- wurtzite AlN (P63mc), Zn on Al's site, charge +1, spin 1, about Cs symmetry, nucleus: Al with 4 N at 1.88 to 1.89 Å, 3.74 Å from the atom with the most spin, mean of 2 alike: PBEsol on HSE06 geometries (remark: the isotropic part lacks core polarization) ²⁷Al isotropic hyperfine coupling constant -3.04 MHz, axial part b of the aluminum-27 hyperfine interaction (A∥ = A_iso + 2b) 0.87 MHz